NbF$_5$···SiF$_2$ reactant complex on the gas-phase insertion pathway to Nb(SiF$_3$)F$_4$, multiplicity = 1 by PBE0-D3(BJ)//ωB97X-D3(BJ) (remark: not checked against measurements) -> relative enthalpy ΔH at 298 K (isolated reactants taken as zero) -43.5 kJ mol⁻¹